AlEt3 adsorbed on a free sheet of graphene, associative (non-dissociative) adsorption at 0.77 nm⁻² by r2SCAN+rVV10 → shortest nonbonded distance from adsorbate Al to surface C 3.36 Å